First-principles data

When HgZnSe2 (R3m, #160) is calculated with r2SCAN+rVV10, the incompressibility is 59 GPa.